Calculated properties

PbSi2Ge3 (space group No. 21) / PBE / cell volume per atom: 25.2 Å³ per atom
Ga2Tl2Se3Te (space group No. 160) / optB88-vdW (remark: doubtful: it includes the strain energy of another functional's geometry) / enthalpy of formation: -0.28 eV per atom